## Sr(NH₃)₂Cl₂ (space group C2/m)
r2SCAN+rVV10 shifted to the HSE06 gap results
refractive index at long wavelengths: 1.53
electronic permittivity: 2.34
refractive index at 589 nm: 1.55
birefringence at long wavelengths: 0.046
birefringence at 589 nm: 0.048
Abbe number: 52

## Ni-Pt-Ag compound Ni₂Pt₃Ag (space group P4/mmm)
r2SCAN results
mean Bader charge (Ni): 0.48 e
mean Bader charge (Pt): -0.39 e
mean Bader charge (Ag): 0.22 e